[r2SCAN+rVV10] (11-1)-oriented Al2Cu2SSe3 surface (C2, monoclinic): surface energy = 0.65 J/m²
[r2SCAN] (102)-oriented AlCu2GaS4 surface (I-4, tetragonal): surface energy = 0.67 J/m²